First-principles data

Formula, Case, Theory, Remark, Result
a-InGaO (In:Ga = 3:1), "mean spectrum of 8 random O atoms, defect-free, melt-quenched sample 8, broadened by 1 eV, energy scale aligned to the experimental peak of ZnO", r2SCAN with a full core hole, not checked against measurements; a learned potential made the glass, oxygen K-edge photoabsorption cross section at peak 1 of 2 0.93 Mb; O K-edge absorption cross section at the 2nd of 2 peaks 0.76 Mb
amorphous In-Ga-Zn-O (In:Ga:Zn = 4:1:1), "O atom (neighbours Zn at 2.08 Å (which has 5 O), In at 2.10 Å (6 O), In at 2.14 Å (6 O), In at 2.30 Å (6 O)), defect-free, melt-quenched sample 5, broadened by 1 eV, energy scale aligned to the experimental peak of ZnO", r2SCAN with a full core hole, not checked against measurements; a learned potential made the glass, oxygen K-edge photoabsorption cross section at peak 1 of 2 1.03 Mb; O K-edge absorption cross section at the 2nd of 2 peaks 0.72 Mb
"InGaZnO4 (amorphous, low density, 4.75 g/cm³)", "O atom (neighbours Ga at 1.87 Å (which has 4 O), In at 2.11 Å (4 O), In at 2.12 Å (5 O); 3.29 Å from the defect) at an O vacancy (charge 0; the missing O was bonded to 3 In and 1 Ga; nearest metals In at 1.6 Å, In at 2.2 Å, In at 2.5 Å, Ga at 2.6 Å and Zn at 3.4 Å), smeared by 1 eV, energy axis anchored to the peak position measured for ZnO", LAK with a full core hole on r2SCAN geometries, not checked against measurements; a learned potential made the glass, oxygen K-edge photoabsorption cross section at peak 1 of 3 1.05 Mb; O K-edge absorption cross section at the 2nd of 3 peaks 0.52 Mb; absolute height of the 3rd of 3 oxygen K-edge absorption peaks 0.54 Mb
a-InGaO (In:Ga = 1:1), "O atom (neighbours In at 2.01 Å (which has 6 O), Ga at 2.02 Å (5 O), In at 2.26 Å (7 O), In at 2.29 Å (6 O)), defect-free, melt-quenched sample 8, broadened by 1 eV, energy scale aligned to the experimental peak of ZnO", r2SCAN with half a core hole, not checked against measurements; a learned potential made the glass, oxygen K-edge photoabsorption cross section at peak 1 of 4 1.06 Mb; O K-edge absorption cross section at the 2nd of 4 peaks 0.80 Mb; absolute height of the 3rd of 4 oxygen K-edge absorption peaks 0.79 Mb; photoabsorption cross-section σ at O K-edge peak 4 of 4 0.94 Mb
amorphous In-Ga-Zn-O (In:Ga:Zn = 3:1:2), "O atom (neighbours Ga at 1.92 Å (which has 5 O), Zn at 2.07 Å (4 O), In at 2.14 Å (5 O), Zn at 2.22 Å (5 O)), defect-free, melt-quenched sample 6, broadened by 1 eV, energy scale aligned to the experimental peak of ZnO", LAK with a full core hole on r2SCAN geometries, not checked against measurements; a learned potential made the glass, oxygen K-edge photoabsorption cross section at peak 1 of 3 1.33 Mb; O K-edge absorption cross section at the 2nd of 3 peaks 0.60 Mb; absolute height of the 3rd of 3 oxygen K-edge absorption peaks 0.35 Mb
a-InGaO (In:Ga = 2:1), "O atom (neighbours Ga at 1.86 Å (which has 4 O), In at 2.10 Å (5 O), In at 2.14 Å (6 O)), defect-free, melt-quenched sample 8, broadened by 1 eV, energy scale aligned to the experimental peak of ZnO", r2SCAN with half a core hole, not checked against measurements; a learned potential made the glass, oxygen K-edge photoabsorption cross section at peak 1 of 3 1.05 Mb; O K-edge absorption cross section at the 2nd of 3 peaks 0.96 Mb; absolute height of the 3rd of 3 oxygen K-edge absorption peaks 0.38 Mb
amorphous In-Ga-Zn-O (In:Ga:Zn = 10:1:1), "O atom (neighbours In at 2.09 Å (which has 5 O), In at 2.22 Å (6 O), In at 2.24 Å (6 O), In at 2.25 Å (6 O)), defect-free, melt-quenched sample 5, broadened by 1 eV, energy scale aligned to the experimental peak of ZnO", r2SCAN with half a core hole, not checked against measurements; a learned potential made the glass, oxygen K-edge photoabsorption cross section at peak 1 of 2 1.36 Mb; O K-edge absorption cross section at the 2nd of 2 peaks 1.05 Mb
a-InZnO (In:Zn = 2:1), "O atom (neighbours Zn at 2.00 Å (which has 4 O), Zn at 2.01 Å (4 O), In at 2.15 Å (6 O), Zn at 2.20 Å (5 O)), defect-free, melt-quenched sample 2, broadened by 1 eV, energy scale aligned to the experimental peak of ZnO", r2SCAN with a full core hole, not checked against measurements; a learned potential made the glass, oxygen K-edge photoabsorption cross section at peak 1 of 4 1.07 Mb; O K-edge absorption cross section at the 2nd of 4 peaks 0.77 Mb; absolute height of the 3rd of 4 oxygen K-edge absorption peaks 0.52 Mb; photoabsorption cross-section σ at O K-edge peak 4 of 4 0.38 Mb